DFT results

When tetragonal HfMnSi (I4/mmm) is calculated with DFT (r2SCAN), the shortest Mn–Si bond length is 2.46 Å and the shortest Hf–Si bond length is 2.71 Å. We ran DFT (r2SCAN) on monoclinic Li₃NdEr₂Se₆ (C2/m) and found that its shortest Li–Se bond length is 2.77 Å, its shortest Er–Se bond length is 2.84 Å and its shortest Nd–Se bond length is 2.93 Å. When cubic TiFeCuGa (F4̄3m) is calculated with DFT (r2SCAN), the shortest Fe–Ga bond length is 2.57 Å, the shortest Ti–Cu bond length is 2.57 Å and the shortest Ti–Fe bond length is 2.57 Å. When tetragonal ordered HfNiPdIn₀.₅Al₀.₅ (P4̄m2) is calculated with DFT (r2SCAN), the shortest Hf–Ni bond length is 2.68 Å, the shortest Hf–Pd bond length is 2.68 Å, the shortest Pd–Al bond length is 2.68 Å and the shortest Ni–In bond length is 2.79 Å. When cubic MoCo₂Zn (Fm3̄m) is calculated with DFT (r2SCAN), the shortest Co–Zn bond length is 2.52 Å and the shortest Mo–Co bond length is 2.52 Å. When orthorhombic Y₂Al₃Ge (Pmm2) is calculated with DFT (r2SCAN), the shortest Al–Ge bond length is 2.45 Å, the smallest aluminum–aluminum separation d_min is 2.47 Å, the shortest Y–Al bond length is 3.17 Å and the shortest Y–Ge bond length is 3.17 Å. When cubic Nb₂Co₆B (Fm3̄m) is calculated with DFT (r2SCAN), the shortest Co–B bond length is 1.92 Å and the shortest Nb–Co bond length is 2.61 Å. We ran DFT (r2SCAN) on orthorhombic CaLa₂Ga (Cmcm) and found that its shortest Ca–Ga bond length is 3.08 Å and its shortest La–Ga bond length is 3.18 Å. We ran DFT (r2SCAN) on monoclinic Ca₃In₃Al (C2/m) and found that its shortest In–Al bond length is 2.76 Å, its smallest indium–indium separation d_min is 2.93 Å and its shortest Ca–In bond length is 3.27 Å. We ran DFT (r2SCAN) on monoclinic NaGaTeO₅ (C2/c) and found that its shortest Ga–O bond length is 1.83 Å, its shortest Te–O bond length is 1.91 Å and its shortest Na–O bond length is 2.33 Å. We ran DFT (r2SCAN) on trigonal Li₃CaZn₈ (P3m1) and found that its smallest zinc–zinc separation d_min is 2.54 Å, its shortest Li–Zn bond length is 2.94 Å and its shortest Ca–Zn bond length is 3.04 Å. We ran DFT (r2SCAN) on orthorhombic Zr₂TiNiIr₂Al₃ (Amm2) and found that its shortest Ni–Al bond length is 2.43 Å, its shortest Ir–Al bond length is 2.67 Å, its shortest Ti–Ir bond length is 2.67 Å and its shortest Zr–Ir bond length is 2.76 Å. When hexagonal U₂OsAl₃ (P6₃/mmc) is calculated with DFT (r2SCAN), the smallest aluminum–aluminum separation d_min is 2.65 Å, the shortest Os–Al bond length is 2.68 Å and the shortest U–Al bond length is 3.09 Å. We ran r2SCAN+rVV10 on monoclinic PuS₃ (P2₁/m) and found that its smallest sulfur–sulfur separation d_min is 2.05 Å and its shortest Pu–S bond length is 2.75 Å. We ran DFT (r2SCAN) on tetragonal ZrVRh₆ (P4/mmm) and found that its smallest rhodium–rhodium separation d_min is 2.64 Å, its shortest V–Rh bond length is 2.64 Å and its shortest Zr–Rh bond length is 2.72 Å. When K2LaPaTe4 (P2/m) is calculated with r2SCAN+rVV10, the shortest Pa–Te bond length is 3.16 Å, the shortest La–Te bond length is 3.23 Å and the shortest K–Te bond length is 3.47 Å. We ran r2SCAN+rVV10 on tetragonal BaCu₂Te₂ (I4/mmm) and found that its shortest Cu–Te bond length is 2.65 Å and its shortest Ba–Te bond length is 3.57 Å. When tetragonal TiTaSi₂P₂ (P4mm) is calculated with DFT (r2SCAN), the smallest silicon–silicon separation d_min is 2.41 Å, the shortest Ti–P bond length is 2.57 Å and the shortest Ta–P bond length is 2.61 Å. We ran DFT (r2SCAN) on orthorhombic ZrAl₃ (Pmmn) and found that its smallest aluminum–aluminum separation d_min is 2.64 Å and its shortest Zr–Al bond length is 2.77 Å. When trigonal ordered Rb₁.₅K₀.₅CdH₄ (P3̄m1) is calculated with DFT (r2SCAN), the shortest Cd–H bond length is 1.78 Å, the shortest K–H bond length is 2.56 Å and the shortest Rb–H bond length is 2.70 Å. We ran r2SCAN+rVV10 on cubic Cu₃HfTe₄ (P4̄3m) and found that its shortest Cu–Te bond length is 2.62 Å and its shortest Hf–Te bond length is 2.73 Å. When orthorhombic Pd₃PtBi₂ (Immm) is calculated with DFT (r2SCAN), the smallest palladium–palladium separation d_min is 2.79 Å, the shortest Pd–Pt bond length is 2.82 Å and the shortest Pd–Bi bond length is 2.83 Å. We ran DFT (r2SCAN) on triclinic Ba₂InSn₈ (P1̄) and found that its smallest tin–tin separation d_min is 2.91 Å, its shortest In–Sn bond length is 2.94 Å and its shortest Ba–Sn bond length is 3.53 Å. When orthorhombic LaY₂Mg₃Ir₂Pt (Amm2) is calculated with DFT (r2SCAN), the shortest Mg–Pt bond length is 2.66 Å, the shortest Mg–Ir bond length is 2.77 Å, the shortest Y–Ir bond length is 2.98 Å and the shortest La–Ir bond length is 3.01 Å.